{"formula": "orthorhombic ZrO2 (zirconia)", "sg": "Pca2_1, #29", "xc": "DFT-PBEsol", "lowest ω_opt(Γ) (< 0 if imaginary) [cm-1]": 124.4, "one-third of the trace of the high-frequency dielectric tensor": 5.524, "static refractive index n(0) averaged over directions": 2.350, "measured": "ZrO2 (phase not stated): refractive index 2.2 (average index); ZrO2 (tetragonal, P42/nmc): electronic permittivity 4.9 (average over directions)"}
{"formula": "tetragonal SrCu4Ge3", "sg": "P4/mmm, #123", "xc": "DFT-PBEsol", "lowest ω_opt(Γ) (< 0 if imaginary) [cm-1]": 26.60}
{"formula": "hexagonal Sb3Te3O", "sg": "P6_3/m, #176", "xc": "MACE-MPA-0 (machine-learned potential)", "lowest ω_opt(Γ) (< 0 if imaginary) [cm-1]": -25.28}
{"formula": "orthorhombic YLu2TaO7", "sg": "Cmcm, #63", "xc": "SevenNet-0 (machine-learned potential)", "lowest ω_opt(Γ) (< 0 if imaginary) [cm-1]": -44.89}